First-principles data

HSE06+SOC predicts that conduction-band electrons in NaMgAs (space group P4/nmm) has a thermopower S with 1e+18 carriers/cm³ at 300 K of -256 μV/K, a thermopower S with 1e+19 carriers/cm³ at 300 K of -96 μV/K and a thermopower S with 1e+20 carriers/cm³ at 300 K of -29 μV/K.

HSE06+SOC gives valence-band holes in BaIn2As2 (space group P2/m) a thermopower S with 1e+18 carriers/cm³ at 300 K of 391 μV/K, a thermopower S with 1e+19 carriers/cm³ at 300 K of 209 μV/K and a thermopower S with 1e+20 carriers/cm³ at 300 K of 73 μV/K.

r²SCAN+SOC gives conduction-band electrons in Rb2Pd(NO2)2Cl2 (space group Cmce) a (PF/τ)_max (300 K) of 16 ×10¹⁰ W/(m K² s), a (PF/τ)_max (600 K) of 19 ×10¹⁰ W/(m K² s) and a (PF/τ)_max (900 K) of 18 ×10¹⁰ W/(m K² s).

r²SCAN+rVV10 gives ordered Mg0.2Hg0.4Cd0.4Te (space group I-4m2) (evaluated at temperature T = 300 K) a heat-carrier mean free path (median) of 7.5 nm, a median speed of heat-carrying phonons of 1.2 km/s and a median relaxation time of heat-carrying phonons of 6.4 ps.

r²SCAN+rVV10 predicts that CuH10C10P2O2I (space group C2) has a mean force-constant self-term for Cu of 102 N/m, a mean force-constant self-term for H of 234 N/m, a mean force-constant self-term for C of 731 N/m, a mean force-constant self-term for P of 396 N/m, a mean force-constant self-term for O of 518 N/m and a mean force-constant self-term for I of 59 N/m.

r²SCAN+SOC gives valence-band holes in ZrAl3-type Pd3Tl (remark: The undoped crystal's own electrons and holes change the coefficient by 10 μV/K or more up to 10²¹ per cm³ at 300 K, up to 10²¹ at 600 K and up to 10²¹ at 900 K, and the second set's often at heavier doping and lower temperature too. Those values, of which some even have their sign reversed, hang on the overlap, and on giving electrons and holes the same relaxation time) a thermopower S with 1e+18 carriers/cm³ at 300 K of 6 μV/K, a thermopower S with 1e+19 carriers/cm³ at 300 K of 6 μV/K, a thermopower S with 1e+20 carriers/cm³ at 300 K of 5 μV/K and a thermopower S with 1e+21 carriers/cm³ at 300 K of -2 μV/K.

r²SCAN+rVV10 gives magnesium gallium selenide (MgGa2Se4) (space group R-3m) (evaluated at temperature T = 300 K) a grain-interior phonon thermal conductivity parallel to a at 100 nm grain size of 7.7 W m-1 K-1, a lattice thermal conductivity along the b axis within a single 100 nm grain of 7.7 W m-1 K-1 and an intragrain lattice thermal conductivity along c for a grain size of 100 nm of 0.70 W m-1 K-1.

r²SCAN+rVV10 gives cuprous aluminum tetrabromide (CuAlBr4) (space group P-42c) (evaluated at temperature T = 300 K) a lattice thermal conductivity κL of 0.74 W m-1 K-1, a lattice thermal conductivity κ_pure of isotopically pure material of 0.74 W m-1 K-1, a κph with boundary scattering for 100 nm grains of 0.61 W m-1 K-1, a lattice thermal diffusivity of 0.53 mm²/s, a volumetric heat capacity at constant volume of 1.40 MJ/(m³ K) and a heat-capacity-weighted mean anharmonic linewidth relative to frequency (%) of 3.9.

r²SCAN gives CaN (space group C2/m) a theoretical band gap of 0.64 eV.

r²SCAN gives Y2ZrO5 (space group Pnma) a maximum polar LO phonon wavenumber of 674 cm-1.

r²SCAN+U and HSE06 gives SrLaMnSnO6 (space group P1) a total (electronic + ionic) dielectric constant of 19.8.

r²SCAN+SOC gives PbSnTe2 (space group R-3m) (remark: The undoped crystal's own electrons and holes change the coefficient by 10 μV/K or more up to 10¹⁸ per cm³ at 300 K, up to 10¹⁹ at 600 K and up to 10²⁰ at 900 K, and the second set's often at heavier doping and lower temperature too. Those values hang on the gap, and on giving electrons and holes the same relaxation time. r2SCAN usually makes a gap too narrow. HSE06 gives these bands a gap of 0.06 eV) a thermoelectric power of the undoped crystal at 300 K of 14 μV/K, a thermoelectric power of the undoped crystal at 600 K of 34 μV/K and a thermoelectric power of the undoped crystal at 900 K of 37 μV/K.

r²SCAN+rVV10 predicts that NaH2AsO4·H2O (space group P2_1/m) has a highest lattice vibrational frequency of 3559 cm-1, a zone-center wavenumber νLO of the highest longitudinal mode of 3559 cm-1, an average phonon frequency of 842 cm-1, a Debye temperature from the mean lattice vibrational frequency of 1615 K, a width of the largest phonon bandgap of 1036 cm-1 and a ZPE of 156.5 meV per atom.

r²SCAN predicts that B2 ZrZn has an unscreened plasma energy ħω_pl of 1.9 eV, a root-mean-square Fermi velocity of 0.42 ×10⁶ m/s, a logarithmic average phonon frequency ω_log of 12 meV, a ħω̄_2 of 15 meV, an electron-phonon coupling constant λ times mean square phonon energy of 19 meV² and a phonon energy at which the cumulative electron-phonon coupling λ(ω) reaches half its total of 13 meV.

HSE06+SOC predicts that Cu2CdSiTe2S2 (space group Fmm2) has an undoped Seebeck coefficient at 600 K in the density-of-states scattering model of -908 μV/K and an undoped Seebeck coefficient at 900 K in the density-of-states scattering model of -619 μV/K.

r²SCAN predicts that silicon(IV) oxide (SiO2) (space group I-42d) has a mass-specific isochoric heat capacity at 298 K of 0.732 J/(g K).

HSE06+SOC predicts that conduction-band electrons in cubic lutetium digermanate has a thermopower S with 1e+18 carriers/cm³ at 900 K of -493 μV/K, a thermopower S with 1e+19 carriers/cm³ at 900 K of -298 μV/K and a thermopower S with 1e+20 carriers/cm³ at 900 K of -125 μV/K.

HSE06+SOC gives valence-band holes in PtBe5 (space group F-43m) a thermopower S with 1e+18 carriers/cm³ at 300 K of 483 μV/K, a thermopower S with 1e+19 carriers/cm³ at 300 K of 295 μV/K, a thermopower S with 1e+20 carriers/cm³ at 300 K of 132 μV/K and a thermopower S with 1e+21 carriers/cm³ at 300 K of 36 μV/K.

r²SCAN predicts that CuZn2F8 (space group C2/m) (remark: may be too low, without LO-TO splitting) has a highest lattice vibrational frequency of 552 cm-1.

r²SCAN gives Mg3(BO3)(OH)3 (space group P63/m) (remark: without LO-TO splitting) a highest optical phonon frequency at Γ of 3804 cm-1.

HSE06+SOC gives holes in LaScS3 (space group Pnma) a thermopower S with 1e+18 carriers/cm³ at 300 K of 433 μV/K, a thermopower S with 1e+19 carriers/cm³ at 300 K of 242 μV/K, a thermopower S with 1e+20 carriers/cm³ at 300 K of 98 μV/K and a thermopower S with 1e+21 carriers/cm³ at 300 K of 47 μV/K.

r²SCAN+SOC predicts that valence-band holes in HfZr2Pd4Sb4 (space group I-42m) (remark: The undoped crystal's own electrons and holes change the coefficient by 10 μV/K or more up to 10¹⁸ per cm³ at 600 K and up to 10¹⁹ at 900 K, and the second set's often at heavier doping and lower temperature too. Those values hang on the gap, and on giving electrons and holes the same relaxation time. HSE06 gives these bands a gap of 0.77 eV) has a thermopower S with 1e+18 carriers/cm³ at 300 K of 555 μV/K, a thermopower S with 1e+19 carriers/cm³ at 300 K of 363 μV/K, a thermopower S with 1e+20 carriers/cm³ at 300 K of 200 μV/K and a thermopower S with 1e+21 carriers/cm³ at 300 K of 69 μV/K.

r²SCAN+U and HSE06 predicts that K2NaVF6 (space group R-3m) (remark: has imaginary modes) has an ε_inf of 2.04, a refractive index of 1.43, a birefringence Δn of 0.003, a below-gap reflectance of 0.031, an electronic contribution to the polarizability of 8.76 Å³ per formula unit and a maximum polar LO phonon wavenumber of 606 cm-1.

r²SCAN+U and HSE06 gives Gd5V2O12 (space group C2) an elastic constant C44 of 56.7 GPa, an elastic constant C55 of 73.8 GPa, an elastic constant C66 of 69.0 GPa, an elastic constant C15 of 8.2 GPa, an elastic constant C25 of 5.6 GPa and an elastic constant C35 of 4.5 GPa.

r²SCAN+SOC predicts that electrons in MgPt(BO3)2 (space group R-3) has a thermopower S with 1e+18 carriers/cm³ at 900 K of -869 μV/K, a thermopower S with 1e+19 carriers/cm³ at 900 K of -671 μV/K, a thermopower S with 1e+20 carriers/cm³ at 900 K of -472 μV/K and a thermopower S with 1e+21 carriers/cm³ at 900 K of -273 μV/K.

r²SCAN gives BaSi2P2 (space group P4_2mc) a centre of the most intense infrared absorption band of 455 cm-1, an IR intensity of the most intense mode of 632 km/mol, a total infrared absorption intensity of 1779 km/mol and a maximum polar LO phonon wavenumber of 480 cm-1.

r²SCAN predicts that Li3AuO3 (space group P4_2/mnm) has an ε_inf of 4.04, a lattice contribution to the permittivity ε_latt of 8.27, a refractive index of 2.01, a birefringence Δn of 0.359, a below-gap reflectance of 0.112 and an electronic contribution to the polarizability of 8.87 Å³ per formula unit.

r²SCAN+U gives BaY2NiO5 (space group Immm) a mean force-constant self-term for Ba of 86 N/m, a mean force-constant self-term for Y of 239 N/m, a mean force-constant self-term for Ni of 253 N/m and a mean force-constant self-term for O of 153 N/m.

r²SCAN+rVV10 and r²SCAN predicts that K3SbTe3 (space group P2_13) has a piezoelectric stress coefficient e33 maximized over crystal orientation of 0.01 C/m², a maximum longitudinal piezoelectric strain coefficient of 1.1 pC/N, a magnitude of the piezoelectric charge constant under hydrostatic pressure of 0.0 pC/N, a largest longitudinal open-circuit electric field per unit uniaxial stress of 15.0 mV m/N, a highest electromechanical coupling constant K² (thickness mode) of 0.0 % and a maximum thickness-shear electromechanical coupling coefficient k² of 0.0 %.

r²SCAN+U predicts that BaNi(SeO3)2 (space group C2/c) has a root mean square displacement (RMSD) of Ba along the crystallographic a axis at 298 K of 0.114 Å, an rms displacement of Ba along the b axis at 298 K of 0.119 Å, a Ba c-axis RMS displacement at 298 K of 0.096 Å, a root mean square displacement (RMSD) of Ni along the crystallographic a axis at 298 K of 0.170 Å, an rms displacement of Ni along the b axis at 298 K of 0.087 Å and a Ni c-axis RMS displacement at 298 K of 0.106 Å.

r²SCAN gives KPrO2 (space group R-3m) a vibrational free energy F_vib at T = 50 K of 43 meV per atom, a vibrational free energy F_vib at T = 100 K of 40 meV per atom, a vibrational free energy F_vib at T = 200 K of 26 meV per atom, a vibrational free energy F_vib at T = 298 K of 2 meV per atom, a vibrational free energy F_vib at T = 600 K of -113 meV per atom and a vibrational free energy F_vib at T = 1000 K of -322 meV per atom.

r²SCAN predicts that FeIr2 (space group Cmcm) has a dω/dP of the highest-frequency phonon of 1.7 cm-1/GPa, a Grüneisen parameter γi of the highest-wavenumber mode of 2.02, a lowest mode gamma of vibrations at 50 cm-1 or higher of 2.02 and a bulk modulus (K) of 281 GPa.